Crystal	Method	Result
cubic K2Te(110) covered by cubic NiAl(110)	r²SCAN+rVV10	minimum atom–atom distance between film and substrate 3.06 angstrom; dipole-induced potential shift at the interface 2.35 eV
P-4m2 CdZnTe2(100) [zincblende (110)] on P42/nmc ZrO2(100)	r²SCAN+rVV10	work of separation per unit area 0.53 J/m^2; minimum atom–atom distance between film and substrate 2.30 angstrom; dipole-induced potential shift at the interface 1.74 eV
orthorhombic Al4CO4(010) grown on tetragonal Si3Ge(210) [diamond structure (310)]	r²SCAN+rVV10 with HSE06 band edges	valence band offset Ev(Al4CO4) − Ev(Si3Ge) -3.51 eV; conduction band offset Ec(Al4CO4) − Ec(Si3Ge) 0.87 eV
PbSnO3/K0.5Ag0.5TaO3, (001) orientation, at the in-plane lattice constant of PbSnO3	a dielectric-dependent hybrid + spin-orbit coupling	valence band offset Ev(PbSnO3) − Ev(K0.5Ag0.5TaO3) 0.392 eV; calculated Eg(PbSnO3) 3.003 eV; calculated Eg(K0.5Ag0.5TaO3) 3.509 eV